DFT results

Calculations on the H_i-O_i defect pair in Co (cobalt) in Fm-3m (108-site cell, pair separation 5.00 Å, no common host neighbours, H with 6 and O with 6 Co neighbours) with r2SCAN yield a magnetic moment of H of 0.02 μB and a magnetic moment of O of 0.17 μB.